Computed values

| Formula | System | Theory | Remark | Harmonic normal-mode frequency [cm-1] | Anharmonic wavenumber ν̃_anh (Morse approximation) [cm-1] | Harmonic wavenumber with deuterium substituted for hydrogen [cm-1] |
|---|---|---|---|---|---|---|
| Mo(110) (clean) | band of the C-H stretch of CH bonded to two C and O (one mode per cell) at the reacting site after the step AlMe2(OiPr) → AlMe(OiPr)* + Me*, 1.1 nm² supercell | r2SCAN+rVV10 | such values missed their lab check in r2SCAN+rVV10; the product may have lower forms | 2768 | 2605 | 2035 |